Within rev-vdW-DF2 on r²SCAN+rVV10 geometries, In/1H-WSe₂ free-standing monolayer with one Se2 double vacancy, both Se atoms of a column removed (one In atom) (remark: not checked against measurements; the saddle is unconfirmed) is found to have a barrier to pass through the sheet from where it lands of 3.26 eV.
F_S–V_S complex with both defects in the same S plane of free-standing monolayer 2H-MoS₂ was studied in r²SCAN+rVV10 (remark: a lower bound, as the guest's own compounds aren't counted; not checked against measurements), where its formation energy when neutral (Mo-rich, with F from F2 gas) equals -0.78 eV and its formation energy when neutral (S-rich, with F from F2 gas) equals 2.00 eV.
Within HSE06 on r²SCAN geometries, an O atom (neighbours Ga at 1.83 Å (which has 3 O), Ga at 2.01 Å (5 O), Ga at 2.01 Å (5 O); 2.84 Å from the defect) at an O vacancy (charge +1; the missing O was bonded to 1 Ga and 2 Zn; nearest metals Ga at 1.6 Å, Zn at 1.8 Å, Zn at 2.3 Å, Ga at 3.1 Å and Ga at 3.5 Å) in a-Ga-Zn-O (cation ratio Ga:Zn = 1:1) (remark: a learned potential made the glass; this form is never the stable one in HSE06) is found to have a net s spin on the atom (in its PAW sphere) of 0.003 electrons and a net p spin on the atom (in its PAW sphere) of 0.046 electrons.
The reaction 1/2 H2(g) → H(surface) on initially bare Si(100), with buckled dimers (p(2×2)), after adsorbing 5.1 H per nm² (1.18 nm² cell) was studied in rev-vdW-DF2//r²SCAN+rVV10 (remark: r2SCAN+rVV10 missed its lab check on metals), where its mean reaction energy (from zero up to this coverage) equals -0.93 eV and its mean reaction energy (from 3.4 per nm² up to this coverage) equals -0.95 eV.
Within r²SCAN+rVV10//rev-vdW-DF2, RuF₂(ads) → RuF(ads) + F(ads) on the Ru(0001) surface (remark: this method puts whole depositions too far uphill) is found to have a reaction energy (each species adsorbed separately) of -0.42 eV.
Within HISS, C interstitial near SiO₂ on polar-face 4H-SiC (0.9 Å into the amorphous SiO2 from interface 2, the C face, (000-1), of 4H-SiC against SiO2, bonded to 2 O + 1 Si at charge +1, bonded to 2 O + 2 Si at charge -2, Fermi level at the VBM of 4H-SiC, against graphite) (remark: one site in one model; includes a wider rearrangement of the stack; the defect moves or rebonds away from this site; not converged with the cell's size; not checked against measurements) is found to have a formation energy (charge -2) of 10.51 eV.
the beryllium–antimony neutral-atom pair in isolation (pair energy minus the sum of the isolated-atom energies, lowest state found) was studied in scalar-relativistic LDA (remark: not checked against measurements), where its interaction energy (0.9 Å apart) equals 64.71 eV, its interaction energy (1 Å apart) equals 42.40 eV, its interaction energy (1.1 Å apart) equals 28.38 eV, its interaction energy (1.2 Å apart) equals 19.11 eV, its interaction energy (1.3 Å apart) equals 12.75 eV and its interaction energy (1.4 Å apart) equals 8.295 eV.
Within B2GP-PLYP-D3(BJ)//ωB97X-D3(BJ), the gas-phase dissociative ionization e⁻ + MnOBr2 → MnOBr + Br⁺ + 2 e⁻ (remark: not checked against measurements; spin-contaminated) is found to have a thermochemical threshold energy at 0 K of 13.43 eV.
Within CCSD(T)//ωB97X-D3(BJ), the gas-phase ion-pair dissociation e⁻ + TiH₃Cl → TiH₃⁺ (rearranged) + Cl⁻ + e⁻ (remark: not checked against measurements) is found to have a thermochemical threshold energy at 0 K of 8.27 eV.
Within rev-vdW-DF2, surface-bound Ta(CH₃O)₂ on silicon-terminated TaSi₂(10-12) is found to have a net Bader charge on the adsorbate of 0.18 e, a work function change on adsorption (one adsorbate per 1.53 nm²) of -0.72 eV and a highest harmonic wavenumber of the adsorbate of 3041 cm-1.
A surface Ir atom (bonded to 9 Ir, and to S of the adsorbate; 1.1 Å below the adsorbate-free surface's top heavy atom) beside intact adsorbed BuSH on Ir(111), with a quarter layer of O in fcc hollows (2×2) (coverage 0.98 per nm²) was studied in PBEsol ΔSCF on r²SCAN+rVV10 geometries (remark: its lab check passed, but had no case like this), where its core-level Ir 4f7/2 binding energy (from the Fermi level, calibrated to one measured line) equals 60.50 eV and its core-level Ir 4f7/2 binding-energy shift (relative to the substrate's own line) equals -0.31 eV.
Within RPBE//rev-vdW-DF2, Si(CH3)2(OC(CH3)(CHC(CH3)(O))) adsorbed on Co(0001) (remark: the same calculation in rev-vdW-DF2 missed its lab check) is found to have a formation energy (against CH4(g), H2O(g), SiH4(g) and H2(g)) of 7.17 eV.
Within PBEsol ΔSCF on r²SCAN+rVV10 geometries, a surface Mg atom (bonded to 5 O, and to Cl of the adsorbate; 0.1 Å above the adsorbate-free surface's top heavy atom; one of 3 alike) beside intact adsorbed BCl3 on clean (100) surface of MgO (areal coverage of 0.71 per square nanometer) (remark: its lab check passed, but had no case like this; a bond of the surface opens) is found to have a core-level Mg 2p3/2 binding-energy shift (relative to the substrate's own line) of 0.91 eV.
Iodoethane adsorbed on amorphous Si3N4 with 4.3 NH2 and 4.3 NH per nm² (1.16 nm² cell) was studied in r²SCAN+rVV10 (remark: one patch of a glass that a learned potential made; the slab has a lower form), where its change in the cell's dipole moment on adsorption (positive if its positive end points outward) equals -0.37 e Å, its zero-point correction to the adsorption energy equals 0.02 eV and its harmonic entropy of adsorption (250 °C, 1 bar) equals -160 J/(mol K).
Within HISS + transition-state theory with a kT/h prefactor, a Si dangling bond (backed by three Si, a model of the Pb1 centre) near the interface of SiO₂ on (001) silicon (0.6 Å into the Si from interface 2, total charge 0, reaction: Si-H + H′2 → Si-H′ + HH′) (remark: one path at one site in one model; the same calculation in HSE06 missed its lab check) is found to have a log10 of the zero-point-corrected forward rate per second (at 125 °C) of -21.2, a log10 of the zero-point-corrected forward rate per second (at 400 °C) of -7.0, a log10 of the zero-point-corrected reverse rate per second (at 125 °C) of -23.5 and a log10 of the zero-point-corrected reverse rate per second (at 400 °C) of -8.4.
Within scalar-relativistic r²SCAN, the helium–oxygen neutral-atom pair in isolation (lowest state identified, spin-unrestricted SCF) is found to have a net number of unpaired spins (2 Å apart) of 2, a net number of unpaired spins (2.2 Å apart) of 2 and a net number of unpaired spins (2.4 Å apart) of 2.
An O atom (bonded to 2 In and 2 Ga; 2.76 Å from the defect) at interstitial H (charge -1; as H on metal; nearest metals In at 1.9 Å, In at 1.9 Å, Ga at 2.7 Å, Ga at 2.8 Å and Ga at 3.3 Å) in a-In-Ga-O (cation ratio In:Ga = 1:2) was studied in r2SCAN meta-GGA (remark: such values missed their lab check; a learned potential made the glass; usually not the lowest form at this charge), where its quadrupole coupling C_Q of ¹⁷O equals 3.51 MHz and its field-gradient asymmetry η equals 0.25.
Within r²SCAN+rVV10//rev-vdW-DF2, RuO₃(OH)(a) + H(a) → RuO₃(a) + H₂O(a) on RuAl(100) (Al-terminated) (remark: this method puts whole depositions too far uphill) is found to have a reaction energy (each species adsorbed separately) of 1.08 eV.
gaseous BH2(NHMe2) (name: (dimethylamine)dihydridoboron) was studied in ωB97M-V//ωB97X-D3(BJ) (remark: not checked against measurements), where its adiabatic ionization energy equals 5.18 eV.
Within HSE06 on r²SCAN geometries, a Ga atom (bonded to 5 O at 1.85 to 2.05 Å) in amorphous Ga-Zn oxide (Ga:Zn = 5:1) (defect-free, quenched sample 1) (remark: such values missed their lab check; a learned potential made the glass) is found to have a quadrupole coupling C_Q of ⁷¹Ga of -10.2 MHz.
Within LAK with a full core hole on r²SCAN geometries, an O atom (neighbours Ga at 1.90 Å (which has 4 O), In at 2.13 Å (5 O), In at 2.14 Å (5 O); 2.67 Å from the defect) at an O vacancy (charge 0; the missing O was bonded to 1 In, 1 Ga and 1 Zn; nearest metals In at 1.8 Å, Zn at 1.9 Å, Ga at 2.3 Å, In at 2.9 Å and In at 3.5 Å) in InGaZnO₄ (amorphous) (1 eV line broadening, absolute energy scale set by the measured peak of ZnO) (remark: not checked against measurements; a learned potential made the glass) is found to have a peak cross-section of the O K-edge absorption (1st of 3 peaks) of 1.36 Mb, a peak cross-section of the O K-edge absorption (2nd of 3 peaks) of 0.67 Mb and a peak cross-section of the O K-edge absorption (3rd of 3 peaks) of 0.50 Mb.
The F–F complex (F_O–Fᵢ) in monoclinic HfO₂ (P2₁/c, No. 14) (charge -1, spin 1/2, on the O site with 3 Hf at a mean 2.08 Å, about C1 symmetry, nucleus: F with 3 Hf at 2.18 to 2.30 Å, 1 F at 2.23 Å and 1 O at 2.39 Å, part of the defect, 2.3 Å from the atom with the most spin) was studied in HSE06 hybrid DFT (remark: in a test radical the isotropic part was over 25% off the all-electron value), where its principal ¹⁹F hyperfine value (smallest in size) equals 0.15 MHz, its principal ¹⁹F hyperfine value (middle in size) equals 0.90 MHz, its principal ¹⁹F hyperfine value (largest in size) equals 15.3 MHz and its core-polarization part of the isotropic ¹⁹F hyperfine coupling equals -1.87 MHz.
Within r²SCAN+rVV10//rev-vdW-DF2, CH3CH2CH3 adsorbed on Co/Si-terminated CoSi(100) (remark: the same calculation in rev-vdW-DF2 missed its lab check on binding energies; the slab's lower magnetic state isn't used) is found to have a harmonic free energy of adsorption at 10 Pa (200 °C) of 0.53 eV, a harmonic free energy of adsorption at 10 Pa (300 °C) of 0.75 eV and a harmonic free energy of adsorption at 10 Pa (400 °C) of 0.96 eV.
MoSn₂ (P6₂22, No. 180) was studied in r2SCAN meta-GGA, where its lattice constant a equals 5.511 Å and its lattice constant c equals 14.251 Å.